According to HSE06, Pt$_2$Zr$_3$Hf (space group P4mm, tetragonal) has an electronic DOS in a window of about ±0.2 eV centered on the Fermi energy of 0.413 states/eV per atom.